Ag₂S₃ (Fdd2, no. 43)
functional: r²SCAN
V/N: 20.8 A^3/atom

Ga₂Sb₄N₃As₃ (Pmm2, no. 25)
functional: r²SCAN
volumetric mass density: 6.099 g/cc
⟨d_NN⟩: 2.329 angstrom
c: 13.79 angstrom
mean first-shell distance at the Sb site: 2.384 angstrom

Ga4PAs2Bi (Amm2)
functional: LDA
V/N: 23.5 A^3/atom

CaLaAsTe (R3m, no. 160), using the CaLaAsSe cell parameters
functional: PBEsol
remark: doubtful
mean high-frequency relative permittivity: 11.96
long-wavelength index of refraction (isotropic average): 3.459

VWS₃Se (P3m1, no. 156), using the TaWS₃Se cell parameters
functional: r²SCAN+D3(BJ)
⟨d_NN⟩: 2.418 angstrom
average distance from the V site to its 6 nearest neighbors: 2.429 angstrom

Mg₃Pt₂ZnSi₂ (P3m1, no. 156)
functional: r²SCAN
V/N: 16.3 A^3/atom

GaSc₃N₃As (P3m1, no. 156)
functional: HSE06
enthalpy of formation: -1.09 eV atom⁻¹

Hg₂GeTe₄ (I4̄, no. 82), [001]–[100] shear strain: +2.25%
functional: MACE-MPA-0+D3(BJ) (machine-learned potential)
strain energy: 0.929 meV atom⁻¹
τ: 0.410 GPa